MnP-type molybdenum monoarsenide, +1.5% uniaxial deformation along [010] by r2SCAN+rVV10 -> electronic density of states near the Fermi level (within about 0.2 eV) 0.523 states/eV per atom, E(ε) − E(0) 2.192 meV/atom, stress along the uniaxial loading direction (positive for tension) 2.691 GPa
TiNbSi2As2 in P4mm by rev-vdW-DF2 -> calculated band gap 0.00 eV
Co2WSi2 in I4/mmm, No. 139 by r²SCAN -> formation energy per atom -0.08 eV per atom
LaPt2Sn2 in P4/nmm, No. 129 by PET-OMAD-S (machine-learned potential) (remark: without LO-TO splitting) -> highest optical phonon frequency at Γ 204 cm⁻¹
MgCd5Se3Te3 in Pm, No. 6 by r2SCAN-L -> formation energy per atom -0.70 eV per atom
RhCo3Ni2 in Amm2, -2.4% biaxial strain in the (001) plane by MACE-MPA-0 (machine-learned potential) -> average volume per atom 11.3 Å³ per atom
C10H24N2NiO6 in C2, No. 5, at 2 GPa by vdW-DF-cx -> maximum local spin moment 1.565 Bohr magnetons
cesium monouranate in I4/mmm, No. 139, (001)-plane biaxial strain: +2.25%, cell clamped out of plane by optB88-vdW -> E(ε) − E(0) 9.855 meV/atom, ⟨σ∥⟩ (tension positive) 3.416 GPa
SmCsSe2 in R-3m, No. 166 by PET-OMat-S (machine-learned potential) -> lowest q = 0 optical phonon frequency ν_opt (minus sign if imaginary) 50.03 cm⁻¹
SrTiP2O8 in P-3m1, No. 164 by MACE-MPA-0+D3(BJ) (machine-learned potential) -> shear modulus (VRH average) 28.59 GPa, Hill-averaged Young's modulus 76.40 GPa, elastic tensor component C11 158.2 GPa, elastic tensor component C12 132.9 GPa, elastic tensor component C13 30.42 GPa, elastic tensor component C33 85.82 GPa
La2Rh4GaAl3 in P-4m2, No. 115 by HSE -> calculated band gap 0.00 eV
ordered Hf0.75Ti0.25O2 in R-3m, No. 166, at 15 GPa by WC -> directionally averaged hole effective mass (harmonic mean) 0.723 m₀
C4H2N2Te4 in P21/c, No. 14, at 4.5 GPa by SG4 -> electronic density of states near the Fermi level (within about 0.4 eV) 0.311 states/eV per atom
HfCr2In in P4/mmm by r²SCAN (remark: not the ground state) -> magnetic moment per atom 1.25 μB per atom
CdPb4S5 in I4/mmm, +2% uniaxial strain along [100], other dimensions held by HSE -> average nearest-neighbor distance ⟨dNN⟩ 2.710 Å, minimum first-shell coordination distance d_min of S 2.584 Å, distance from S to its farthest first-shell neighbor 3.317 Å
IrSn2 in Fm-3m, +1.6% biaxial strain in the (001) plane by GGA-PBEsol -> electronic density of states near the Fermi level (within about 0.2 eV) 0.442 states/eV per atom, ⟨vF⟩ 7.356 10⁵ m/s, E(ε) − E(0) 4.985 meV/atom, ⟨σ∥⟩ (tension positive) 2.704 GPa